First-principles data

Within HSE06, AlAs2LiRb2 (No. 72) is found to have a calculated band gap of 2.13 eV.
Within r2SCAN, the (112) surface of CaCoPt5Sb (No. 123) (remark: on (112), O next to Ca and Pt, H to Pt) is found to have an energy of H2O's fragments side by side in r2SCAN of -1.06 eV.